Calculated properties

crystal, case, theory, remark, "Arrhenius Ea,fwd at 250 °C [eV]", log10(kf/s⁻¹) at 250 °C, "log kb (base 10, backward reaction, s⁻¹) at 250 °C", activation energy from the local Arrhenius slope for gaseous product desorption at 250 °C [eV], log10 of the rate coefficient for desorption of the gaseous product in s⁻¹ at 250 °C
amorphous Al2O3 with 7.2 OH per nm², "reaction C3H4F3S* + H* → CF3C2H4SH at a full inhibitor layer of CF3C2H4SH (bound by CF3C2H4SH + OH* → C3H4SF3* + H2O; 2.7 per nm²), 1.11 nm² cell", transition-state theory on HSE06-D3(BJ)//r2SCAN+rVV10, r2SCAN+rVV10 missed its lab check on layers' densities and losses; one patch of a glass that a learned potential made; the slab has a lower form, 0.19, 11.2, 12.9, 0.81, 10.7